At the HSE06-D3(BJ)//r2SCAN+rVV10 with a CCSD(T) cluster correction level, the etch step (*O)4Si + HF(g) + H2O(g) → (*O)3SiF + *OH + H2O(g) (HF breaking the Si-O back bond, with H2O as the proton's relay) on bare α-quartz SiO2(0001), closed by siloxane bridges (computational cell spanning 1.44 nm² in the surface plane) (remark: not checked against measurements) shows a pre-reaction coadsorption energy of the two molecules (negative values indicate binding) of -0.70 eV.
At the ωB97M-V//r2SCAN+rVV10 level, the etch step (*Ge)GeF3 + HF(g) + NH3(g) → *GeH + GeF4(g) + NH3(g) (HF breaking the last Ge-Ge back bond, with NH3 as the proton's relay; once the site has reacted with 2 HF) on Ge(110) terminated with one H per outermost Ge atom (simulation cell with a 1.36 nm² cross-section parallel to the surface) (remark: not checked against measurements) shows a ΔEco-ads of the two molecules prior to reaction (negative means binding) of -0.95 eV, a reaction energy ΔE = E(separated products) − E(separated reactants) of -0.32 eV, a final-state energy before desorption, relative to the separated reactants of -0.80 eV and a combined desorption energy of the two gas-phase products of 0.49 eV.
At the ωB97M-V//r2SCAN+rVV10 level, the etch step *Hf + *OH + HF(g) + H2O(g) → *Hf-F + H2O(g) + H2O(g) (HF turning OH into H2O, with H2O as the proton's relay) on hydroxylated monoclinic HfO2(001) surface bearing 7.6 bridging OH/nm² (simulation cell with a 1.06 nm² cross-section parallel to the surface) (remark: not checked against measurements) shows a ΔEco-ads of the two molecules prior to reaction (negative means binding) of -1.49 eV, a reaction energy ΔE = E(separated products) − E(separated reactants) of 0.26 eV and a final-state energy before desorption, relative to the separated reactants of -1.62 eV.
According to HSE06-D3(BJ)//r2SCAN+rVV10, the etch step (*Si)(*SiH)2SiH + H2O(g) + H2O(g) → (*Si)(*SiH)SiH(OH) + *SiH2 + H2O(g) (H2O breaking the Si-Si chain bond, with a second H2O as the proton's relay) on Si(110) with a single hydrogen atom chemisorbed on each first-layer silicon atom (computational cell spanning 1.25 nm² in the surface plane) (remark: not checked against measurements) has a pre-reaction coadsorption energy of the two molecules (negative values indicate binding) of -0.49 eV, a reaction energy ΔEr (free reactants → free products) of 0.32 eV, an adsorbed product complex energy with respect to the isolated reactants of 0.00 eV and a desorption energy of the gas-phase product of 0.32 eV.
At the rev-vdW-DF2//r2SCAN+rVV10 level, the etch step (*Ge)(*GeH)(*Si)SiF + HF(g) + H2O(g) → (*GeH)(*Si)SiF2 + *GeH + H2O(g) (HF breaking the Si-Ge back bond, with H2O as the proton's relay) on Si0.5Ge0.5(100)-(2×1), with one H on each dimer atom (at the Si that starts bonded to F at 1.61, Si at 2.36, Ge at 2.39 and Ge at 2.46 Å, whose 2.39 Å bond breaks, 1.22 nm² cell) (remark: not checked against measurements; one random arrangement of the alloy) shows a pre-reaction coadsorption energy of the two molecules (negative values indicate binding) of -0.84 eV, a reaction energy ΔEr (free reactants → free products) of -0.54 eV, an adsorbed product complex energy with respect to the isolated reactants of -0.86 eV and a desorption energy of the gas-phase product of 0.32 eV.
At the r2SCAN+rVV10 level, the etch step *Ti + *OH + HF(g) + H2O(g) → *Ti-F + H2O(g) + H2O(g) (HF turning OH into H2O, with H2O as the proton's relay) on hydroxylated anatase TiO2 (001) surface, 4.7 terminal OH nm⁻² (simulation cell with a 1.28 nm² cross-section parallel to the surface) (remark: not checked against measurements) shows a ΔEco-ads of the two molecules prior to reaction (negative means binding) of -1.56 eV.
According to HSE06-D3(BJ)//r2SCAN+rVV10, the etch step *Al + *NH2 + HCl(g) + H2O(g) → *Al-Cl + H2O(g) + NH3(g) (HCl turning NH2 into NH3, with H2O as the proton's relay) on AlN(0001), with NH2 on three in four of the top Al atoms and NH3 on the rest (1.00 nm² cell) (remark: not checked against measurements; the polar slab has an unscreened field) has a ΔEco-ads of the two molecules prior to reaction (negative means binding) of -0.86 eV, a reaction energy ΔE = E(separated products) − E(separated reactants) of -1.16 eV, a final-state energy before desorption, relative to the separated reactants of -1.82 eV and a combined desorption energy of the two gas-phase products of 0.66 eV.
At the RPBE//r2SCAN+rVV10 level, the etch step *Ga + *OH + HF(g) + NH3(g) → *Ga-F + H2O(g) + NH3(g) (HF turning OH into H2O, with NH3 as the proton's relay, with its F going to Ga) on amorphous InGaZnO4 with a surface OH concentration of 6.9 × 10¹⁴ cm⁻² (simulation cell with a 1.16 nm² cross-section parallel to the surface) (remark: not checked against measurements; one patch of a glass that a learned potential made; the surface is metastable, as it has a lower form) shows a ΔEco-ads of the two molecules prior to reaction (negative means binding) of -0.89 eV, a reaction energy ΔE = E(separated products) − E(separated reactants) of -0.54 eV and an overall reaction energy at the most favorable site found, separated reactants to separated products of -0.43 eV.